Pt on Ge's site in alpha-GeSe (Pnma) was studied in r²SCAN+rVV10, where its Bader charge on Pt for defect charge state q = 0 equals -0.16 e, its Bader charge on Pt for defect charge state q = -2 equals -0.32 e and its Bader charge on Pt for defect charge state q = -3 equals -0.43 e.
Within r2SCAN, the Pt_{i} defect in zinc blende boron phosphide is found to have a Bader charge on Pt for defect charge state q = +2 of -0.56 e, a Bader charge on Pt for defect charge state q = +1 of -0.53 e and a Bader charge on Pt for defect charge state q = 0 of -0.60 e.
Pt on B's site in cubic BAs (F-43m) was studied in r2SCAN, where its Bader charge on Pt for defect charge state q = +1 equals -0.48 e, its Bader charge on Pt for defect charge state q = 0 equals -0.59 e and its Bader charge on Pt for defect charge state q = -1 equals -0.70 e.